Calculated properties

* the reaction Mo((CH3)3CN)2(N(CH3)2)2* → Mo((CH3)3CN)(N(CH3)2)2* + (CH3)3CN* on Mo(110) precovered with 3.4 C2H5 per nm², 1.75 nm² cell: harmonic transition-state theory on RPBE//rev-vdW-DF2 (remark: may be too fast, as any rise to the separated fragments isn't counted) log10 γ (reaction probability per gas-phase collision with the surface, no blocking by the layer, 300 °C) -43.6
* elementary step N2H4* → 2 NH2* over Rh(111) in the presence of 1.9 coadsorbed acac ligands per nm², 1.57 nm² cell, acac: acetylacetonate: harmonic transition-state theory on RPBE//rev-vdW-DF2 (remark: any barrier to entering the layer is left out) log10 γ (reaction probability per gas-phase collision with the surface, no blocking by the layer, 300 °C) -3.6